Q: What does DFT-r2SCAN give for Zr2Ti3N5 [C2/m] (+3% uniaxial strain along [001])?
A: The volume per atom is 10.8 Å³/atom.

Task: estimate the DFT-HSE06 result for cubic sodium selenoantimonate (under biaxial strain of -2.4% in the (001) plane).
Answer: theoretical minimum direct band gap 1.748 eV